1. amorphous phase of GeSe$_2$, one Cl2 molecule, static geometry at the minimum-energy site of one simulation cell, centre 3.35 Å from the closest atom of the guest-free glass, closest contact Cl···Se = 2.66 Å: r2SCAN+rVV10 (remark: a learned potential made the glass; for the intact gas, which may also react with the glass; the gas is partly an ion, which semilocal DFT favours) maximum guest harmonic frequency in the frozen-host approximation 290 1/cm, 2nd highest harmonic frequency of the guest (host atoms fixed) 170 1/cm, 3rd largest harmonic wavenumber of the guest species with the host immobilized 160 1/cm, rigid-host harmonic frequency ω of guest mode 4 (in descending order of frequency) 110 1/cm, rigid-host harmonic frequency ω of guest mode 5 (in descending order of frequency) 100 1/cm, rigid-host harmonic frequency ω of guest mode 6 (in descending order of frequency) 80 1/cm
2. a-In–Ga–Zn–O with cation ratio In:Ga:Zn = 2:3:1, metal with the most spin at an O vacancy holding one H (charge 0; with one electron trapped on metals): HSE06 on r2SCAN geometries (remark: not checked against measurements; a learned potential made the glass; this method's Ga and In couplings were 30 to 70% too small in two measured radicals; the isotropic part lacks core polarization; such forms are almost never the stable ones; some sites may ionize in a larger cell; some sites aren't minima in HSE06) isotropic ¹¹⁵In hyperfine coupling, mean over 9 sites where that is In 4165 MHz, ¹¹⁵In isotropic hyperfine parameter a$_{iso}$ (lower end of the range over 9 sites where that metal is In) 1828 MHz, highest ¹¹⁵In Fermi contact hyperfine coupling over 9 sites where the metal in question is In 8234 MHz, ¹¹⁵In isotropic hyperfine constant a$_{iso}$, 1σ over 9 sites where that metal is In 2235 MHz
3. Si0.5Ge0.5(100)-(2×1), with one Cl on each dimer atom, N atom (in C6H16NSi; bonded to 2 C and Si) of reacted SiH3(NiPr2) (split into C6H16ClNSi (with Cl from the slab, with no bond to the surface) and H (on Ge)), coverage 0.82 per nm²: r2SCAN ΔSCF on r2SCAN+rVV10 geometries (remark: not checked against measurements; one random arrangement of the alloy; other products may be lower) shift in N 1s binding energy from that of N bonded to 2 C and Si in SiH$_3$(NiPr$_2$) vapor -0.35 eV, initial-state component of the N 1s core-level binding energy shift, referenced to N bonded to 2 C and Si in isolated gas-phase SiH$_3$(NiPr$_2$) 0.80 eV, N 1s CLS final-state contribution (ref. N bonded to 2 C and Si, gaseous SiH$_3$(NiPr$_2$)) -1.15 eV
4. ferroelectric o-phase (Pca21) ZrO$_2$ (111) layer between two grounded Ru (0001) contacts, 6 cation planes thick, hcp Ru strained to fit the film, abrupt single-domain model, polarization counted from cubic fluorite, with 1/2 O removed and 1/2 N added for each outermost cation at its top interface, polarized away from the top interface: HSE06 band edges on the r2SCAN+rVV10 line-up (remark: this method missed its lab check) electron barrier height for polarization directed away from the interface 1.94 eV, n-type Schottky barrier with polarisation pointing towards the interface 2.27 eV, p-type SBH (polarization away from the interface) 3.57 eV, E$_F$ − E$_V$ at the interface that the polarisation points towards 3.25 eV
5. alpha-Al$_2$O$_3$, Y$_{\mathrm{Al}}$–Y$_{\mathrm{Al}}$ center, charge +1, spin 1/2, about C1 symmetry, nucleus: Al with 6 O at 1.82 to 2.01 Å, 2.01 Å from the atom with the most spin: DD-PBE0 on HSE06 geometries (remark: the isotropic part lacks core polarization) a$_{iso}$(²⁷Al) -12.9 MHz, ²⁷Al anisotropic hyperfine constant b (A∥ = a + 2b) 2.12 MHz
6. Ru(0001)-p(2×2)-O (θ = 1/4, hcp sites), surface Ru atom (bonded to H, O and 9 Ru; 1.1 Å below the adsorbate-free surface's top heavy atom) beside the adsorbed product of the step MeOH → OMe* + H* (MeOH dissociates at a bond to H), areal coverage of 0.99 per square nanometer: RPBE ΔSCF on r2SCAN+rVV10 geometries (remark: the product may have lower forms) Ru 3d5/2 core-level binding energy relative to E$_F$ (calibrated against one experimental peak) 279.99 eV, Ru 3d5/2 BE shift from the substrate signal 0.00 eV
7. amorphous gallium-zinc oxide (1:2 Ga:Zn), O atom (bonded to 1 Ga and 2 Zn; 3.03 Å from the defect) at an O vacancy holding two H (charge 0; as two H on metals; the missing O was bonded to 1 Ga and 3 Zn; nearest metals Zn at 2.0 Å, Ga at 2.2 Å, Zn at 2.3 Å, Zn at 2.3 Å and Ga at 3.3 Å): r²SCAN (remark: not checked against measurements; a learned potential made the glass; with the core hole its sign may differ) ΔE$_B$(O 1s, initial state) with respect to the pristine-film O average -0.12 eV, initial-state O 1s core-level binding energy shift relative to the same atom in the defect-free structure 0.29 eV
8. gaseous C2HCl3, name: trichloroethylene: binary-encounter-Bethe (BEB) theory on G0W0 levels//ωB97X-D3(BJ) (remark: this method missed its lab check) maximum total electron ionization cross section σ$_{max}$ 14.1 Å²
9. reaction Ir(EtCp)(chd)* → Ir(cyclo[C(CHCH3)CHCHCHCH])(chd)* + H* on Ir(111) precovered with 3.7 NH per nm², 1.61 nm² cell, chd: 1,3-cyclohexadiene: harmonic transition-state theory on optB88-vdW//rev-vdW-DF2 (remark: the same calculation in rev-vdW-DF2 missed its lab check on clean surfaces' barriers; the layer has a lower arrangement that the search missed; the search may have missed a lower arrangement of the layer; may be too fast, as any rise to the separated fragments isn't counted) 200 °C forward rate constant, log10(k/s⁻¹) 0.1, 300 °C forward rate constant, log10(k/s⁻¹) 2.4, 400 °C forward rate constant, log10(k/s⁻¹) 4.0
10. surface reaction CH$_3$C(CH)CH$_3$_ads → CH$_3$C(C)CH$_3$_ads + H_ads on RuAl(110), Al/Ru termination: r2SCAN+rVV10//rev-vdW-DF2 (remark: the same calculation in rev-vdW-DF2 missed its lab check; the slab's lower magnetic state isn't used) E$_a$ from the adsorbed reactant 0.25 eV
11. ordered Ga$_{0.75}$Al$_{0.25}$P (P$\bar{4}$3m), N$_{\mathrm{i}}$ defect, ordered phase of the alloy: G0W0 from r2SCAN + r2SCAN relaxation energies (remark: a lower state may be missing; a charge may not be stable; not converged with the cell's size; not checked against measurements) (2+/+) defect level above the top of the valence band 0.00 eV
12. H2 adsorbed on Al/Ni-terminated NiAl(110) precovered with 4.3 N(CH3)2 per nm², 0.94 nm² cell: RPBE//rev-vdW-DF2 (remark: the same calculation in rev-vdW-DF2 missed its lab check on clean surfaces) chemisorption or physisorption energy (negative if bound) 0.02 eV, adsorption energy relative to that on the clean surface (positive = destabilized) 0.01 eV
13. O vacancy close to the Si(001)/SiO$_2$ interface, in the amorphous SiO$_2$, 5.3 Å away from interface 1: HISS (remark: one site in one model; a metastable level in HSE06; the same calculation in HSE06 missed its lab check) Fermi energy relative to the Si VBM at which charge states +2 and +1 are equally stable 0.19 eV
14. adsorbate-free Ge(100) with buckled Ge-Ge dimers in a p(2×2) arrangement, surface Ge atom (bonded to 3 Ge, and to C and Al of the adsorbate; 0.4 Å below the adsorbate-free surface's top heavy atom) beside intact adsorbed AlMe3, areal coverage of 0.78 per square nanometer: r2SCAN on r2SCAN+rVV10 geometries (remark: at best metastable, as a reacted form is lower) ground-state Bader charge of Ge 0.19 e, Bader charge on Ge in the core-hole state, including the charge of the hole -0.08 e
15. Nb on Se's site in free-standing monolayer 2H-MoSe2: dielectric-dependent range-separated hybrid r2SCAN highest thermodynamically stable charge state 1 e, lower limit of the stable charge-state range -1 e
16. Ti (P63/mmc), He migration by the interstitial mechanism: RPBE on rescaled r2SCAN geometries (remark: not checked against measurements) diffusion barrier in the (001) plane without zero-point correction 0.30 eV, activation energy for migration in the (001) plane including r2SCAN zero-point energy 0.24 eV